PBE0 gives Mg on Hf's site next to Sc on Hf's site in HfO2 (Pca21) (remark: the host may rearrange around Mg_Hf(0)) a binding energy Eb for (Mg_Hf-Sc_Hf)¹⁻ formed from Mg_Hf⁰ + Sc_Hf¹⁻ (positive means attraction) of 0.83 eV.